DFT results

rhombohedral SrIrNiZn (space group #160), (112̄0) surface plane, film thickness 8.4 Å
functional: HSEsol
remark: doubtful: it includes the strain energy of another functional's geometry
surface energy: 1.45 J/m²

cubic NiBiSe (space group #198), (0 0 1) surface plane, film thickness 6.1 Å
functional: HSE06
remark: doubtful: it includes the strain energy of another functional's geometry
surface energy: 0.38 J/m²